DD-PBE0 on HSE06 geometries predicts that Sc replacing Hf next to Mg replacing Hf in o-HfO2 in Pca21 (charge 0, spin 1/2, about C1 symmetry, nucleus: Hf with 7 O at 2.07 to 2.23 Å, 2.12 Å from the atom with the most spin) (remark: a lower, rearranged state exists; the electron may be partly the host's own; the isotropic part lacks core polarization) has a Hf-177 isotropic HFCC of -19.1 MHz and a ¹⁷⁷Hf dipolar HFC A_dip (A∥ = A_iso + 2A_dip) of -0.68 MHz.